Computed values

* TiVMnFe(110) surface (space group P4mm), thickness t = 6.1 Å: PET-OMat-S (machine-learned potential) surface energy per unit area 2.64 J m⁻²
* Ta$_{2}$NbSi$_{6}$(001) surface (space group C222), thickness t = 19.8 Å: r²SCAN (remark: doubtful: it includes the strain energy of another functional's geometry) surface energy per unit area 2.57 J m⁻²
* alpha-quartz GeO2 (space group P3221), (0001) surface, 7.6 Å film: r²SCAN surface energy per unit area 1.05 J m⁻²
* α-cristobalite silicon(IV) oxide(001) surface, thickness t = 7.1 Å: r2SCAN+D4 (remark: doubtful: it includes the strain energy of another functional's geometry) surface energy per unit area 2.21 J m⁻² [measured: SiO2 (phase not stated): mean surface energy 0.3 J/m²]
* face-centered cubic elemental lead(001) surface, thickness t = 7.4 Å: WC (remark: doubtful: it includes the strain energy of another functional's geometry) surface energy per unit area 0.49 J m⁻² [measured: Pb (Fm-3m): mean surface energy 0.56 J/m² (generally measured just below the melting point)]
* beta-gallium sesquioxide(100) surface, thickness t = 17.9 Å: PBE+D3 (remark: doubtful: it includes the strain energy of another functional's geometry) surface energy per unit area 0.72 J m⁻²
* LaSbTe(101) surface (space group P4/nmm), thickness t = 7.9 Å: SevenNet-0 (machine-learned potential) surface energy per unit area 0.48 J m⁻²
* WC-type tungsten mononitride(11$\bar{2}$0) surface, thickness t = 5.7 Å: PET-MAD-S 1.6 (machine-learned potential) surface energy per unit area 1.91 J m⁻²